[r2SCAN] β-Ga2O3 (C2/m), -1.5% biaxial strain in the (010) plane: wavenumber of the lowest-lying optical phonon at the Brillouin zone centre (negative if imaginary) = 111.8 cm-1, one-third of the trace of the high-frequency dielectric tensor = 3.747, long-wavelength refractive index n_∞ averaged over polarisation directions = 1.936 [experiment: unstrained Ga2O3 (C2/m): electronic permittivity 3.7 (from n squared); unstrained Ga2O3 (β, C2/m): refractive index 1.89]
[r2SCAN+D3(BJ)] ZrTiS6 (Pm), +3.6% shear strain between [010] and [001]: wavenumber of the lowest-lying optical phonon at the Brillouin zone centre (negative if imaginary) = 67.82 cm-1
[PET-OMat-S (machine-learned potential)] rock-salt InP (Fm-3m), -1.5% uniaxial strain along [111]: wavenumber of the lowest-lying optical phonon at the Brillouin zone centre (negative if imaginary) = 135.5 cm-1
[r2SCAN] ferroelectric LiO3Ta, +1.6% biaxial strain in the (10-10) plane: wavenumber of the lowest-lying optical phonon at the Brillouin zone centre (negative if imaginary) = 142.0 cm-1, one-third of the trace of the high-frequency dielectric tensor = 4.578, long-wavelength refractive index n_∞ averaged over polarisation directions = 2.140 [experiment: unstrained LiO3Ta (R3c): electronic permittivity 4.497 (single crystal, in the basal plane, 300 K, polarized infrared reflectivity), refractive index 2.18]
[r2SCAN] Pb4ZnS4Te (Imm2): wavenumber of the lowest-lying optical phonon at the Brillouin zone centre (negative if imaginary) = -55.16 cm-1
[PET-OMat-S (machine-learned potential)] ordered In0.25Ga0.75Sb (R3m): wavenumber of the lowest-lying optical phonon at the Brillouin zone centre (negative if imaginary) = 29.17 cm-1
[r2SCAN] L12 FePd3 (Pm-3m): wavenumber of the lowest-lying optical phonon at the Brillouin zone centre (negative if imaginary) = 130.7 cm-1
[rVV10] β-InSe (P63/mmc), -1% uniaxial strain along [11-20]: wavenumber of the lowest-lying optical phonon at the Brillouin zone centre (negative if imaginary) = 16.01 cm-1
[r2SCAN] MoZn5 (Cmmm): wavenumber of the lowest-lying optical phonon at the Brillouin zone centre (negative if imaginary) = 114.7 cm-1
[PET-OMAD-S (machine-learned potential)] Tl2Ga2AlAs5 (R3m): wavenumber of the lowest-lying optical phonon at the Brillouin zone centre (negative if imaginary) = 23.32 cm-1
[r2SCAN] MgCu2SiSe4 (Pmn21), +4.5% shear strain between [010] and [100]: wavenumber of the lowest-lying optical phonon at the Brillouin zone centre (negative if imaginary) = 45.41 cm-1, one-third of the trace of the high-frequency dielectric tensor = 7.066, long-wavelength refractive index n_∞ averaged over polarisation directions = 2.658
[PBEsol] perovskite KZnF3 (Pm-3m), at 10 GPa: wavenumber of the lowest-lying optical phonon at the Brillouin zone centre (negative if imaginary) = 148.1 cm-1
[r2SCAN] alpha-cristobalite SiO2 (P41212), -1% biaxial strain in the (100) plane: wavenumber of the lowest-lying optical phonon at the Brillouin zone centre (negative if imaginary) = 59.48 cm-1
[PBEsol] AlB6N4P3 (R3m): wavenumber of the lowest-lying optical phonon at the Brillouin zone centre (negative if imaginary) = 97.56 cm-1
[PET-OMat-S (machine-learned potential)] SbSeZn (Pmn2_1) (remark: doubtful: it relaxed to a cell whose proportions differ from the given one's by over 8%): wavenumber of the lowest-lying optical phonon at the Brillouin zone centre (negative if imaginary) = 38.86 cm-1
[HSE06] InO4Sb (Cmcm): wavenumber of the lowest-lying optical phonon at the Brillouin zone centre (negative if imaginary) = 98.11 cm-1
[PET-OMAD-S (machine-learned potential)] Al3CaPt (I4mm): wavenumber of the lowest-lying optical phonon at the Brillouin zone centre (negative if imaginary) = 116.9 cm-1
[PBEsol] TaTi5 (P-62m): wavenumber of the lowest-lying optical phonon at the Brillouin zone centre (negative if imaginary) = 57.55 cm-1
[MACE-MPA-0 (machine-learned potential)] Al2Ca3O6 (I4/mmm): wavenumber of the lowest-lying optical phonon at the Brillouin zone centre (negative if imaginary) = 125.9 cm-1
[HSE06] ordered CdSiAs0.5P1.5 (C2), on the lattice of Cd2Ge2AsP3: wavenumber of the lowest-lying optical phonon at the Brillouin zone centre (negative if imaginary) = 68.82 cm-1
[vdW-DF2] ordered In0.25Ga0.75P0.5As0.5 (P3m1), at 1 GPa: wavenumber of the lowest-lying optical phonon at the Brillouin zone centre (negative if imaginary) = 41.70 cm-1
[PET-OMat-S (machine-learned potential)] Al2In2N7Sc3 (R-3m), +1% biaxial strain in the (0001) plane: wavenumber of the lowest-lying optical phonon at the Brillouin zone centre (negative if imaginary) = 70.43 cm-1
[EAM (force field)] Pt2Au3 (R-3m), +2% biaxial strain in the (0001) plane: wavenumber of the lowest-lying optical phonon at the Brillouin zone centre (negative if imaginary) = 30.61 cm-1
[HSE06] NiCo2Sn2 (P3m1): wavenumber of the lowest-lying optical phonon at the Brillouin zone centre (negative if imaginary) = 83.90 cm-1
[HSE06] TiPtHg (P4/nmm): wavenumber of the lowest-lying optical phonon at the Brillouin zone centre (negative if imaginary) = 45.75 cm-1
[PBEsol] MoN2NbTi2 (Imm2): wavenumber of the lowest-lying optical phonon at the Brillouin zone centre (negative if imaginary) = 127.1 cm-1
[PET-OMAD-S (machine-learned potential)] Al2In2NSb3 (P-4m2): wavenumber of the lowest-lying optical phonon at the Brillouin zone centre (negative if imaginary) = 41.77 cm-1
[r2SCAN] GeS2 (I-42d), +1.2% biaxial strain in the (110) plane: wavenumber of the lowest-lying optical phonon at the Brillouin zone centre (negative if imaginary) = 97.77 cm-1
[PBEsol] SnTi2 (I4/mmm): wavenumber of the lowest-lying optical phonon at the Brillouin zone centre (negative if imaginary) = 194.3 cm-1
[PBEsol] ordered MnS0.75Se0.25 (Cm), on the lattice of Cd4S3Se: wavenumber of the lowest-lying optical phonon at the Brillouin zone centre (negative if imaginary) = 64.36 cm-1
[PET-OMAD-S (machine-learned potential)] InY4Zn2Al (R-3m): wavenumber of the lowest-lying optical phonon at the Brillouin zone centre (negative if imaginary) = 75.29 cm-1
[PBEsol] Au3CuMg2Y2 (I4mm): wavenumber of the lowest-lying optical phonon at the Brillouin zone centre (negative if imaginary) = 41.14 cm-1